ZrSiC2 (P63mc, No. 186)
functional: HSE06@PBE
computed bandgap: 1.34 eV

YCo2Ge2 (I4/mmm), In substituting for Ge, 1 in 10
functional: PBEsol
remark: doubtful: the average over energy may be far from the value at the Fermi level itself, and can even change the other way
near-Fermi-level density of states (DOS, window half-width ≈ 0.4 eV): 0.683 states/eV per atom

ordered Ga1.5Al0.5O3 (Cm, No. 8), N(O) (site 3 of 6), 4.17% N doping
functional: PBEsol
lattice parameter a: 12.21 Å
b: 3.007 Å
lattice constant c: 5.777 Å
⟨d_NN⟩ (dopant site, 4-fold coordination): 1.999 Å
change in average atomic volume: 0.492 %

(001) K3Cl2Br surface (Immm, No. 71), 20.7 Å thick
functional: PBE
surface energy: 0.27 J/m^2